amorphous In-Zn-O with In:Zn = 5:1, In atom (bonded to 5 O at 2.11 to 2.28 Å), quenched, defect-free, sample ID 3 by r2SCAN with semicore states (remark: such values missed their lab check, which had only other elements; a learned potential made the glass) -> indium-115 quadrupolar coupling C_Q 330 MHz